First-principles data

| formula | case | theory | remark | result |
|---|---|---|---|---|
| dissociation of adsorbed CCO into adsorbed C2 and O on Rh(100) | - | r2SCAN+rVV10//rev-vdW-DF2 | the same calculation in rev-vdW-DF2 missed its lab check | intrinsic activation energy of the surface step, from the adsorbed reactant 2.53 eV |
| reaction Ir(MeCp)(cod)* → Ir(cyclo[C(CH2)CHCHCHCH])(cod)* + H* on Ir(100) | cod: 1,5-cyclooctadiene | r2SCAN+rVV10//rev-vdW-DF2 | the same calculation in rev-vdW-DF2 missed its lab check | intrinsic activation energy of the surface step, from the adsorbed reactant 0.55 eV; E_TS relative to the gas-phase reactant -1.56 eV |
| the reaction Ru(CH2CHCHCH2)(PhEt)* → Ru(cyclo[C(CHCH3)CHCHCHCHCH])(CH2CHCHCH2)* + H* on Ru(0001) precovered with 5.0 O per nm² | 1.59 nm² cell, PhEt: ethylbenzene | rev-vdW-DF2 | this method missed its lab check on clean surfaces' barriers; a pose with a barely broken bond is lower; an adsorbed state may be short-lived | intrinsic activation energy of the surface step, from the adsorbed reactant 0.34 eV |